First-principles data

In4AlAs5 [I-4] was studied in PBEsol (remark: doubtful: the gap is so narrow that the bands may be crossed or inverted), where its theoretical minimum direct band gap equals 0.065 eV. BeZnSn2Sb3P [P1] was studied in GW (G0W0@r2SCAN), where its theoretical minimum direct band gap equals 0.823 eV.